SiH$_2$CH$_3$ adsorbed on Co/Si-terminated CoSi(100) precovered with 0.6 iPr-dad per nm², 1.56 nm² cell, iPr-dad: 1,4-diisopropyl-1,4-diazabutadiene by rev-vdW-DF2 (remark: this method missed its lab check on clean surfaces; the clean surface's cell may differ in width) => weakening of adsorption relative to the clean surface (positive if weaker) -0.16 eV
Rh(CH$_2$CHCH$_2$)$_3$ on Rh(111) with 10.2 preadsorbed O atoms per nm², 1.57 nm² cell by optB88-vdW//rev-vdW-DF2 (remark: the same calculation in rev-vdW-DF2 missed its lab check on clean surfaces; an adsorbed state may be short-lived; it may split as it lands; it binds differently on the clean surface) => weakening of adsorption relative to the clean surface (positive if weaker) 0.20 eV